Simulation summary

We ran r2SCAN meta-GGA on silicon at the coincidence-lattice interface of iridium (111) with the tantalum-terminated (0001) face of WC-type TaN (substituting for Ir 1.3 Å from the interface plane, one solute atom per 1.02 nm², matched at 16:13 surface cells, rotated by 13.9°, TaN strained by 2.7% and 2.7%) (remark: not checked against measurements; an idealized interface, with no sites tried inside the TaN) and found that its impurity segregation energy with respect to the substitutional position in bulk Ir (negative = attractive) is -0.16 eV.
We ran RPBE on P at the Σ3 (111)[1-10] symmetric tilt grain boundary in fcc Ir (one solute atom per 0.77 nm²) (remark: the same calculation in r2SCAN missed its lab check) and found that its segregation energy at the most stable site, relative to a substitutional site in bulk Ir (negative = favorable segregation) is -0.18 eV.
When interfacial S in the Ir(111)/SiO2(0001) coincidence interface (crystalline SiO2, α-quartz structure, O-terminated) (most stable interstitial site, one solute atom per 0.83 nm², matched at 13:4 surface cells, rotated by 13.9°, SiO2 strained by -0.4% and -0.4%) is calculated with r2SCAN meta-GGA (remark: not checked against measurements; an idealized interface, with no sites tried inside the SiO2; the partner has distorted), the impurity segregation energy with respect to the substitutional position in bulk Ir (negative = attractive) is -2.97 eV.
We ran r2SCAN meta-GGA on interfacial Al in the Ir(111)/N-TiN(111) coincidence interface (N-terminated TiN) (substituting on the most compressed Ir site, one solute atom per 1.02 nm², matched at 16:13 surface cells, rotated by 13.9°, TiN strained by 0.8% and 0.8%) (remark: not checked against measurements; an idealized interface, with no sites tried inside the TiN) and found that its impurity segregation energy with respect to the substitutional position in bulk Ir (negative = attractive) is -0.38 eV.